gaseous WF6, name: tungsten hexafluoride by binary-encounter-Bethe (BEB) theory on G0W0 levels//ωB97X-D3(BJ) (remark: not checked against measurements) → total ionisation cross section σ_ion for 500 eV electrons 6.67 Å², total ionisation cross section σ_ion for 1000 eV electrons 4.28 Å²